Computed values

PBEsol ΔSCF on r2SCAN+rVV10 geometries predicts that a surface O atom (bonded to H and 2 Hf; 0.1 Å above the adsorbate-free surface's top heavy atom) beside reacted H2O2 (split into HO2 (on Hf) and H (on O)) on bare monoclinic HfO2(001) (coverage 0.95 per nm²) (remark: its lab check passed, but had no case like this; the surface is metastable, as it has a lower form; other products may be lower) has an EB(O 1s) (adsorbate-free surface E_vac = 0, calibrated to one experimental line) of 537.47 eV and an O 1s chemical shift referenced to the substrate's own O 1s line of 1.29 eV. r2SCAN ΔSCF on r2SCAN+rVV10 geometries predicts that an O atom (bonded to C; O-C 1.13 Å) of intact adsorbed Mo(CO)6 on pristine β-Ga₂O₃(010) (areal coverage of 0.73 per square nanometer) (remark: its lab check passed, but had no case like this; the surface is metastable, as it has a lower form; less sure, as electrons probably drifted into a level that the hole pulls down) has an EB(O 1s) (adsorbate-free surface E_vac = 0, calibrated to one experimental line) of 540.41 eV, an O 1s chemical shift referenced to the substrate's own O 1s line of 4.07 eV and a core-hole screening contribution to the O 1s BE shift relative to the substrate signal of 0.41 eV. PBEsol ΔSCF on r2SCAN+rVV10 geometries gives a surface O atom (bonded to H and Ti, and to Hf of the adsorbate; 0.3 Å above the adsorbate-free surface's top heavy atom) beside intact adsorbed HfF4 on hydroxylated (001) surface of anatase TiO₂ with 4.7 terminal OH groups per nm² (areal coverage of 0.78 per square nanometer) (remark: its lab check passed, but had no case like this; the real surface's full reconstruction is left out) an EB(O 1s) (adsorbate-free surface E_vac = 0, calibrated to one experimental line) of 537.27 eV and an O 1s chemical shift referenced to the substrate's own O 1s line of 1.58 eV. HSE06 ΔSCF on r2SCAN+rVV10 geometries gives an O atom (in H2O; bonded to 2 H, and to In of the surface; donating an H bond to O) of reacted H2O2 (split into O (on P) and H2O (on In)) on bare InP(110) surface (areal coverage of 0.68 per square nanometer) (remark: its lab check passed, but had no case like this; other products may be lower) an EB(O 1s) (adsorbate-free surface E_vac = 0, calibrated to one experimental line) of 537.52 eV. r2SCAN ΔSCF on r2SCAN+rVV10 geometries gives a surface O atom (bonded to 4 Zn; 1.6 Å below the adsorbate-free surface's top heavy atom) beside intact adsorbed aniline on fluorinated ZnO(101̄0) surface of wurtzite, 11.9 F per nm² (areal coverage of 0.75 per square nanometer) (remark: its lab check passed, but had no case like this; the surface is metastable, as it has a lower form; a bond of the surface opens) an EB(O 1s) (adsorbate-free surface E_vac = 0, calibrated to one experimental line) of 537.28 eV, an O 1s chemical shift referenced to the substrate's own O 1s line of 0.11 eV, an O 1s XPS shift due to initial-state effects, measured from the substrate's own peak of -0.13 eV and a core-hole screening contribution to the O 1s BE shift relative to the substrate signal of 0.24 eV. PBEsol ΔSCF on r2SCAN+rVV10 geometries gives an O atom (bonded to C) of intact adsorbed CO on bare GaN(101̄0) surface (areal coverage of 1.01 per square nanometer) (remark: its lab check passed, but had no case like this) an EB(O 1s) (adsorbate-free surface E_vac = 0, calibrated to one experimental line) of 536.09 eV. PBEsol ΔSCF on r2SCAN+rVV10 geometries predicts that a surface O atom (bonded to 3 In, and to Xe of the adsorbate; 0.1 Å above the adsorbate-free surface's top heavy atom) beside reacted XeF2 (split into FXe (on O) and F (on In)) on bare (111) surface of cubic bixbyite In₂O₃ (areal coverage of 0.56 per square nanometer) (remark: its lab check passed, but had no case like this; other products may be lower) has an EB(O 1s) (adsorbate-free surface E_vac = 0, calibrated to one experimental line) of 536.07 eV and an O 1s chemical shift referenced to the substrate's own O 1s line of 0.96 eV. r2SCAN ΔSCF on r2SCAN+rVV10 geometries gives a surface O atom (bonded to Si, and to Si of the adsorbate; 0.3 Å below the adsorbate-free surface's top heavy atom) beside the adsorbed product of the step O-H* + SiMe(OMe)3 → O-SiMe(OMe)2* + MeOH on α-cristobalite SiO₂(101) surface with 4.9 single silanol groups per nm² (areal coverage of 0.61 per square nanometer) (remark: its lab check passed, but had no case like this; the product may have lower forms) an EB(O 1s) (adsorbate-free surface E_vac = 0, calibrated to one experimental line) of 538.10 eV, an O 1s chemical shift referenced to the substrate's own O 1s line of 0.13 eV, an O 1s XPS shift due to initial-state effects, measured from the substrate's own peak of 0.14 eV and a core-hole screening contribution to the O 1s BE shift relative to the substrate signal of -0.01 eV.